Computed values

crystal, space group, system, functional, remark, result
La2IrPd, P4/mmm, "(110) slab, 10.1 Å film", DFT (r2SCAN), -, mean nearest-neighbour distance 2.885 Å; separation of the film's two opposite outermost atomic planes 7.839 Å; smallest interatomic separation 2.844 Å
Sc3CoAl3Sn2, P31m, "neutral aluminum vacancy, 27-atom cell", hybrid DFT (HSE06), -, density of electronic states g(E) within roughly 0.4 eV on either side of the Fermi level 0.285 states/eV per atom
Zn2Ge3O8, C2/m, -, MACE-MPA-0 (machine-learned potential), -, B0 137 GPa
CaCu2Pd2Zn2, Imm2, -, N12, -, formation enthalpy -0.35 eV atom⁻¹
TaIrCo6, P4/mmm, -, r²SCAN+rVV10, -, density of electronic states g(E) within roughly 0.4 eV on either side of the Fermi level 0.859 states/eV per atom; spin polarisation of the electronic states near the Fermi level -52.76 %; largest local magnetic moment (spin contribution) 1.852 μB
IrAl3, P6_3/mmc, "substitutional cobalt impurity at the iridium site, 25% Co", DFT (r2SCAN), -, cell parameter a 4.239 Å; lattice constant c 7.687 Å; mean dopant-site bond length (CN = 11) 2.614 Å; volumetric strain based on volume per atom -2.205 %
ordered In0.4Ga0.6P, I-4m2, "(100) slab, 7.9 Å film", hybrid DFT (HSE06), -, mean nearest-neighbour distance 2.398 Å; separation of the film's two opposite outermost atomic planes 6.737 Å; smallest interatomic separation 2.327 Å
ordered In0.5Al0.5Sb, P-4m2, "(100) slab, 6.7 Å film", PBEsol+D3, -, VBM depth below vacuum 4.62 eV
SrIrNiSb2, P4/nmm, "(100) slab, 9.1 Å film", DFT (r2SCAN), -, mean nearest-neighbour distance 2.640 Å; separation of the film's two opposite outermost atomic planes 7.433 Å; smallest interatomic separation 2.454 Å
Ga2Al2BAs5, R3m, -, DFT (r2SCAN), -, computed largest gap near EF 0.408 eV; computed gap between the highest occupied and lowest unoccupied levels 0.408 eV
SrMoO4, P2_1/c, "(001) slab, 10.5 Å film", hybrid DFT (HSE06), -, computed Eg^dir 5.697 eV
La6ZnBi2, P-62m, "(10-10) slab, 7.5 Å film", r²SCAN+D3(BJ), -, computed E_gap 0.00 eV
Pt5Ag3, Cm, -, DFT (r2SCAN), -, cell parameter a 5.676 Å; cell length b 16.07 Å; lattice constant c 2.785 Å
La3Ag2NiGa3, P-62m, -, BEEF-vdW, -, cell volume per atom 23.3 Å³/atom
CuAgAl2STe3, P1, -, MACE-MPA-0 (machine-learned potential), -, G_VRH 18.77 GPa; Hill-averaged Young's modulus 49.81 GPa; maximum phonon frequency at Γ (simulation cell) 348.4 cm^-1; mixing energy relative to Cu2Al2STe3 and Ag2Al2STe3 in the C2 structure 6.299 meV/atom; VRH Poisson's ratio 0.327; polycrystalline longitudinal sound velocity 3.869 km/s
CaZn3RuO6, R-3c, -, PBEsol+DMFT, -, computed E_gap 0.67 eV
SrPdNiSb2, P4/nmm, "(100) slab, 9.0 Å film", DFT (r2SCAN), -, vacuum work function 3.90 eV
RuB2, Pmmn, -, MACE-MPA-0 (machine-learned potential), -, formation enthalpy -0.31 eV atom⁻¹
TaIrO4, C2/m, "(001) slab, 12.7 Å film", r²SCAN+D3(BJ)-ATM, -, electron affinity (EA) 3.77 eV
Mn3Ir3Co3PbSi2, Imm2, -, DFT-PBEsol, -, polycrystalline longitudinal sound velocity 4.990 km/s; transverse sound velocity vt of the polycrystalline aggregate 2.402 km/s; Debye temperature from elastic constants 342.9 K
Sr8AuP5, I-4, "neutral strontium vacancy (site 1 of 2), 28-atom cell, from the pure elements", DFT-PBEsol, doubtful, E_form 3.93 eV
Y3WO7, C222_1, "neutral oxygen vacancy (site 2 of 5), 44-atom cell", WC, -, density of electronic states g(E) within roughly 0.4 eV on either side of the Fermi level 0.049 states/eV per atom
SrHf3N4, P6_3/mmc, "neutral nitrogen self-interstitial, 48-atom cell", DFT-PBEsol, -, density of electronic states g(E) within roughly 0.4 eV on either side of the Fermi level 0.221 states/eV per atom
TiWMo2Si8, P4/mmm, "Ag substituting for Mo, 1 in 8", DFT-PBEsol, -, density of electronic states g(E) within roughly 0.4 eV on either side of the Fermi level 0.258 states/eV per atom
AuCr4GaS8, F-43m, -, PBEsol+DMFT, not the ground state, largest long-lived d-shell local moment in the paramagnetic state 3.049 μB; maximum equal-time d-shell moment 3.284 μB
HfZr2STe5, Cm, "ultrathin sheet, 1 layer", r²SCAN+D3(BJ), -, formation enthalpy -1.07 eV atom⁻¹
Rh3Co7, P-6m2, "substitutional ruthenium impurity at the cobalt site (site 2 of 4), 14.3% Ru", WC, -, density of electronic states g(E) within roughly 0.4 eV on either side of the Fermi level 1.237 states/eV per atom; spin polarisation of the electronic states near the Fermi level -10.78 %; total magnetic moment per cell 11.19 μB; largest local magnetic moment (spin contribution) 1.837 μB
LaCrS3, Pnma, "(001) slab, 13.0 Å film", r²SCAN+rVV10, -, computed E_gap 0.68 eV
ordered Mg0.625Zn0.375O, Pm, "neutral oxygen vacancy (site 5 of 8), 32-atom cell, from the pure elements", DFT (r2SCAN), -, E_form 7.46 eV
LaOs2Cu2C, P4/mmm, -, r²SCAN+SOC, -, density of electronic states g(E) within roughly 0.4 eV on either side of the Fermi level 0.624 states/eV per atom
La2PdCuGe2, P-6m2, "neutral palladium self-interstitial, 24-atom cell, from the pure elements", optB88-vdW, doubtful: it includes the strain energy of another functional's geometry, E_form 0.55 eV
Br2ICl, C2/m, -, r²SCAN+D3(BJ), -, mean interatomic distance between chlorine and its 2 nearest neighbouring atoms 2.524 Å; mean interatomic distance between iodine and its 2 nearest neighbouring atoms 2.657 Å